First-principles data

## AbC AcB-stacked antiparallel bilayer SnSe₂, under a vertical pressure of 8 GPa, sites lettered from the bottom, anions in capitals
rev-vdW-DF2 results
remark: not checked against measurements
electrostatic potential jump from the vacuum below to the vacuum above: 72.6 mV
rigid-layer shear (C) mode frequency: 36.1 cm⁻¹
rigid-layer breathing mode frequency: 61.6 cm⁻¹
electrostatic potential offset Δφ of the upper layer relative to the lower (averaged over atomic positions): 79.8 mV

## a bilayer of α-In2Se3 (fourfold side up) on α-In2Se3 (fourfold side down) in AbBcA BaCcB stacking, at +1% biaxial strain, sites lettered from the bottom, anions in capitals
HSE06-D3(BJ) on r²SCAN+rVV10 geometries results
remark: not checked against measurements
electrostatic potential jump from the vacuum below to the vacuum above: 12.1 mV

## H-WSTe/MoSe₂ heterobilayer with AbA CaC stacking (top layer Te-W-S from the bottom up), sites lettered from the bottom, anions in capitals, strained to a common lattice
HSE06-D3(BJ) on r²SCAN+rVV10 geometries results
remark: not checked against measurements
electrostatic potential jump from the vacuum below to the vacuum above: -1362.5 mV

## bilayer of MoSSe (S-Mo-Se from the bottom) in AbA BaB stacking, sites lettered from the bottom, anions in capitals
optB86b-vdW results
remark: not checked against measurements
electrostatic potential jump from the vacuum below to the vacuum above: 1396.1 mV
rigid-layer shear (C) mode frequency: 19.5 cm⁻¹
rigid-layer breathing mode frequency: 33.9 cm⁻¹